First-principles data

crystal  system  theory  remark  length of the shortest aluminum–aluminum bond [Å]  maximum Al–Al bond length [Å]  Al–F bond length to the adsorbate [Å]
bare Al(111)  surface Al atom (bonded to 7 Al, and to F of the adsorbate; 0.3 Å above the adsorbate-free surface's top heavy atom) beside reacted SF6 (split into F3S (with no bond to the surface) and 3 × F (on Al)), coverage 0.91 per nm²  r²SCAN+rVV10  other products may be lower  2.80  2.97  1.70